Calculated properties

crystal, space group, system, method, average lattice thermal conductivity at 300 K (r2SCAN) [W m-1 K-1], "lattice thermal conductivity along the least conductive direction at 300 K (BTE, r2SCAN) [W m-1 K-1]", "lattice thermal conductivity anisotropy ratio κ_max/κ_min at 300 K (BTE, r2SCAN)", mean relative spectral width of the phonon modes at 300 K from Boltzmann transport theory at the r²SCAN level [%], "relative coherence contribution to the lattice thermal conductivity at 300 K (BTE, r2SCAN) [%]"
SmVO4 (samarium vanadium oxide), I41/amd, temperature: 300, Boltzmann equation in r²SCAN, 8.9, 8.17, 1.27, 2.0, 3